With transition-state theory on optB88-vdW//r2SCAN+rVV10, we obtain for HfCl4 adsorbed on a full inhibitor layer of tris(dimethylamino)(methyl)silane (bound by SiMe(NMe2)3 + H* → SiC5H15N2* + C2H7N; 1.4 per nm²) on amorphous SiO2 with 4.1 OH per 100 Å² of surface (1.45 nm² cell, gas at 10 Pa) (remark: not checked against measurements; one patch of a glass that a learned potential made; the slab has a lower form; with estimated vibrations) a log10(equilibrium coverage) of the molecularly adsorbed species at 250 °C, as a fraction of sites and with reactions neglected of -4.9. With ωB97M-V//r2SCAN+rVV10, we obtain for SiHCl3 adsorbed on amorphous Al2O3 with 7.2 OH per nm² (1.11 nm² cell) (remark: not checked against measurements; includes a surface proton's move; one patch of a glass that a learned potential made; the slab has a lower form) an energy change on adsorption of the intact molecule (negative if bound) of -1.08 eV. With ωB97X-D3(BJ), we obtain for gaseous TaO2H⁺ (doublet, rearranged, cation of: hydridodioxotantalum) a minimum interatomic separation between Ta and O of 1.673 Å and a Ta–H interatomic distance of 2.636 Å. With DFT-r2SCAN, we obtain for V_O defect in a stack of a-HfO2 sandwiched between TiN(001) electrodes, with added O at an areal density of 5.2 nm⁻² (2.1 Å from the electrode's outer plane at interface 2, at a site bonded to 2 Hf + 1 Ti, 8.6×10¹³ per cm²) (remark: one site in one model; includes another atom's leaving its site; includes a wider rearrangement of the stack; not checked against measurements) a formation energy with EF at the electrode Fermi level, relative to O2 molecules of 4.70 eV, an energy change for transferring the O from this site into the electrode in place of an inner N, which shifts towards or into the interface (negative when favourable) of 5.18 eV and a relocation energy of oxygen from this site to the nearest interface (negative if favorable) of 3.02 eV.